First-principles data

r2SCAN+U+rVV10 predicts that alpha-cobalt iodide [P-3m1, no. 164] (300 K) has a cubic force at classical thermal amplitudes (% of harmonic) of 22, a 4ph percentage of the scattering rate of heat-carrying modes of 9 and a wave-like tunneling share of κL in percent of 3.
r2SCAN predicts that B2 ruthenium aluminide [Pm-3m, no. 221] (600 K) has a cubic force at classical thermal amplitudes (% of harmonic) of 20, a 4ph percentage of the scattering rate of heat-carrying modes of 18 and a wave-like tunneling share of κL in percent of 1.
r2SCAN+U gives orthorhombic vanadium monoxide (VO) [Pmmn, no. 59] (300 K) a cubic force at classical thermal amplitudes (% of harmonic) of 16, a 4ph percentage of the scattering rate of heat-carrying modes of 6 and a wave-like tunneling share of κL in percent of 0.00.
r2SCAN+rVV10 predicts that monoclinic potassium hexaiodorhenate (K2ReI6) [P2_1/c, no. 14] (300 K) has a cubic force at classical thermal amplitudes (% of harmonic) of 24, a 4ph percentage of the scattering rate of heat-carrying modes of 18 and a wave-like tunneling share of κL in percent of 25.